{"compound": "HfS2 (P-3m1) with Ta on 11.1% of the Hf sites (1.7×10²¹ cm⁻³)", "system": "bulk layered crystal, periodic array of neutral dopants, at the undoped r2SCAN+rVV10 lattice, no spin-orbit coupling", "method": "HSE06 on r2SCAN+rVV10 geometries", "remark": "not checked against measurements; its carriers are neither clearly free nor bound", "second-lowest majority-spin Ta d conduction-band level, mean energy above the VBM [eV]": 2.13, "second-lowest majority-spin Ta d resonant band minimum in the conduction band relative to the VBM [eV]": 2.13, "upper edge of the second-lowest majority-spin Ta d resonance in the conduction band relative to the VBM [eV]": 2.13, "filling of the second-lowest majority-spin Ta d level in the conduction band [%]": 0.0, "fraction on the tantalum atom of the second-lowest majority-spin Ta d level in the conduction band [%]": 48}